When a Ga atom (neighbours O at 1.87, 1.91 and 1.91 Å; nearest metal Zn at 2.89 Å; 3.44 Å from the defect) with the most spin in its sphere at an O vacancy holding one H (charge 0; as H on metal; the missing O was bonded to 2 Ga and 1 Zn; nearest metals Ga at 1.5 Å, Zn at 2.0 Å, In at 3.0 Å, Zn at 3.2 Å and Zn at 3.3 Å) in amorphous InGaZnO_x (In/Ga/Zn molar ratio 1/1/2) is calculated with HSE06 on r2SCAN geometries (remark: not checked against measurements; a learned potential made the glass; this method's Ga and In couplings were 30 to 70% too small in two measured radicals; the isotropic part lacks core polarization; this form is never the stable one in HSE06), the Ga-69 isotropic HFCC is 3420 MHz, the ⁶⁹Ga principal HFCC (smallest in magnitude) is 3344 MHz, the ⁶⁹Ga hyperfine principal value (intermediate in magnitude) is 3346 MHz and the largest-magnitude principal value of the ⁶⁹Ga hyperfine tensor is 3571 MHz.

When a Ga atom (neighbours O at 1.84, 1.86 and 1.86 Å; nearest metal Ga at 2.66 Å; 1.75 Å from the defect) with the most spin in its sphere at an O vacancy with one H 3.0 Å away (charge 0; as a hydroxyl; the missing O was bonded to 1 In and 2 Ga; the metals nearest to the vacant site are Ga at 1.4 Å, In at 1.7 Å, Ga at 1.7 Å, Ga at 3.3 Å and Ga at 3.4 Å) in amorphous InGaZnO_x (In/Ga/Zn molar ratio 1/4/1) is calculated with r2SCAN (remark: not checked against measurements; a learned potential made the glass; it may ionize in a larger cell; this method's Ga and In couplings were 30 to 70% too small in two measured radicals; the isotropic part lacks core polarization), the Ga-69 isotropic HFCC is 1761 MHz, the ⁶⁹Ga principal HFCC (smallest in magnitude) is 1716 MHz, the ⁶⁹Ga hyperfine principal value (intermediate in magnitude) is 1717 MHz and the largest-magnitude principal value of the ⁶⁹Ga hyperfine tensor is 1851 MHz.

We ran HSE06 on r2SCAN geometries on a Ga atom (neighbours O at 1.85, 1.88, 1.89, 1.97 and 2.04 Å; nearest metal Zn at 2.85 Å; 3.62 Å from the defect) at an O vacancy (charge +1; the missing O was bonded to 2 Ga and 1 Zn; nearest metals Ga at 1.6 Å, Zn at 1.8 Å, Ga at 3.1 Å, Zn at 3.3 Å and Ga at 3.5 Å) in a-GaZnO (Ga:Zn = 2:1) (remark: not checked against measurements; a learned potential made the glass; this method's Ga and In couplings were 30 to 70% too small in two measured radicals; the isotropic part lacks core polarization; this form is never the stable one in HSE06) and found that its Ga-69 isotropic HFCC is 33.6 MHz, its ⁶⁹Ga principal HFCC (smallest in magnitude) is 31.7 MHz, its ⁶⁹Ga hyperfine principal value (intermediate in magnitude) is 33.0 MHz and its largest-magnitude principal value of the ⁶⁹Ga hyperfine tensor is 36.0 MHz.

We ran LAK on r2SCAN geometries on a Ga atom (neighbours O at 1.80, 1.85 and 1.93 Å; nearest metal In at 2.99 Å; 1.68 Å from the defect) with the most spin in its sphere at an O vacancy with one H 2.3 Å away (charge 0; as H on metal; the missing O was bonded to 2 In and 1 Ga; the metals nearest to the vacant site are Ga at 1.7 Å, In at 1.8 Å, In at 2.5 Å, Ga at 2.9 Å and Zn at 3.1 Å) in amorphous In-Ga-Zn oxide (In:Ga:Zn = 2:3:1) (remark: not checked against measurements; a learned potential made the glass; the isotropic part lacks core polarization; this form is never the stable one in HSE06) and found that its Ga-69 isotropic HFCC is 927 MHz, its ⁶⁹Ga principal HFCC (smallest in magnitude) is 877 MHz, its ⁶⁹Ga hyperfine principal value (intermediate in magnitude) is 880 MHz and its largest-magnitude principal value of the ⁶⁹Ga hyperfine tensor is 1023 MHz.

We ran r2SCAN on a Ga atom (neighbours O at 1.81, 1.87 and 1.93 Å; nearest metal Ga at 2.97 Å; 1.5 Å from the defect) with the most spin in its sphere at an O vacancy (charge +1; the missing O was bonded to 3 Ga; nearest metals Ga at 1.5 Å, Ga at 1.7 Å, Ga at 3.0 Å, Ga at 3.2 Å and Ga at 3.6 Å) in amorphous Ga-Zn oxide (Ga:Zn = 5:1) (remark: not checked against measurements; a learned potential made the glass; this method's Ga and In couplings were 30 to 70% too small in two measured radicals; the isotropic part lacks core polarization; this form is never the stable one in HSE06) and found that its Ga-69 isotropic HFCC is 1052 MHz, its ⁶⁹Ga principal HFCC (smallest in magnitude) is 995 MHz, its ⁶⁹Ga hyperfine principal value (intermediate in magnitude) is 1003 MHz and its largest-magnitude principal value of the ⁶⁹Ga hyperfine tensor is 1158 MHz.

When a Ga atom (neighbours O at 1.89 and 1.92 Å; H at 1.58 Å; nearest metal Ga at 3.03 Å; 1.2 Å from the defect) with the most spin in its sphere at an O vacancy with one H 2.1 Å away (charge 0; as H on metal; the missing O was bonded to 2 Ga; the metals nearest to the vacant site are Ga at 1.2 Å, Ga at 2.2 Å, Ga at 3.2 Å, Ga at 3.5 Å and Ga at 3.5 Å) in am-Ga₂O₃ is calculated with LAK on r2SCAN geometries (remark: not checked against measurements; a learned potential made the glass; the isotropic part lacks core polarization; this form is never the stable one in HSE06), the Ga-69 isotropic HFCC is 1568 MHz, the ⁶⁹Ga principal HFCC (smallest in magnitude) is 1462 MHz, the ⁶⁹Ga hyperfine principal value (intermediate in magnitude) is 1470 MHz and the largest-magnitude principal value of the ⁶⁹Ga hyperfine tensor is 1770 MHz.

We ran HSE06 on r2SCAN geometries on a Ga atom (neighbours O at 1.80, 1.83 and 1.85 Å; H at 1.65 Å; nearest metal Ga at 2.84 Å; 1.65 Å from the defect) at an O vacancy holding one H (charge 0; as H on metal; the missing O was bonded to 2 Ga and 1 Zn; nearest metals Zn at 1.7 Å, Ga at 1.9 Å, Ga at 1.9 Å, Ga at 3.1 Å and Zn at 3.3 Å) in amorphous In-Ga-Zn oxide (In:Ga:Zn = 1:2:1) (remark: not checked against measurements; a learned potential made the glass; it may ionize in a larger cell; this method's Ga and In couplings were 30 to 70% too small in two measured radicals; the isotropic part lacks core polarization; this form is never the stable one in HSE06) and found that its Ga-69 isotropic HFCC is 448 MHz, its ⁶⁹Ga principal HFCC (smallest in magnitude) is 422 MHz, its ⁶⁹Ga hyperfine principal value (intermediate in magnitude) is 422 MHz and its largest-magnitude principal value of the ⁶⁹Ga hyperfine tensor is 499 MHz.

We ran HSE06 on r2SCAN geometries on a Ga atom (neighbours O at 1.82, 1.86, 1.88 and 1.89 Å; nearest metal Ga at 3.04 Å; 2.93 Å from the defect) at an O vacancy with one H 3.7 Å away (charge 0; as H on metal; the missing O was bonded to 3 Ga; the metals nearest to the vacant site are Ga at 1.7 Å, In at 2.2 Å, In at 2.3 Å, In at 3.0 Å and Ga at 3.4 Å) in a-InGaO (In:Ga = 1:2) (remark: not checked against measurements; a learned potential made the glass; this method's Ga and In couplings were 30 to 70% too small in two measured radicals; the isotropic part lacks core polarization; this form is never the stable one in HSE06) and found that its Ga-69 isotropic HFCC is 90.0 MHz, its ⁶⁹Ga principal HFCC (smallest in magnitude) is 86.0 MHz, its ⁶⁹Ga hyperfine principal value (intermediate in magnitude) is 86.0 MHz and its largest-magnitude principal value of the ⁶⁹Ga hyperfine tensor is 96.0 MHz.

We ran HSE06 on r2SCAN geometries on the metal with the most spin at an O vacancy holding one H (charge 0; with one electron trapped on metals) in amorphous InGaZnO_x (In/Ga/Zn molar ratio 3/2/1) (remark: not checked against measurements; a learned potential made the glass; this method's Ga and In couplings were 30 to 70% too small in two measured radicals; the isotropic part lacks core polarization; such forms are almost never the stable ones; some sites may ionize in a larger cell; some sites have a separate and much higher structure than the next lower charge's) and found that its mean signed A_iso of ⁶⁹Ga over 6 sites where that is Ga is 2009 MHz, its isotropic ⁶⁹Ga hyperfine coupling, lowest of 6 sites where that is Ga is 1209 MHz, its maximum isotropic ⁶⁹Ga HFC over 6 sites where that is Ga is 3152 MHz and its site-to-site 1σ variation in the isotropic hyperfine coupling of ⁶⁹Ga over the 6 sites where that is Ga is 754 MHz.